First-principles data

gas-phase dissociation CoCl2(PMe3) → CoCl(PMe3) + Cl by ωB97M-V//ωB97X-D3(BJ) (remark: not checked against measurements) -> bond dissociation energy at 0 K 3.58 eV